{"formula": "Ca4ZnO5", "sg": "I4/mmm", "case": "+3% uniaxial strain along [001]", "xc": "PET-MAD-S 1.6+D3(BJ) (machine-learned potential)", "energy relative to the unstrained cell [meV/atom]": 6.809, "uniaxial stress, positive in tension [GPa]": 5.357}
{"formula": "MnFePtNi", "sg": "Pmmm", "xc": "DFT-PBEsol", "energy of formation [eV per atom]": -0.16}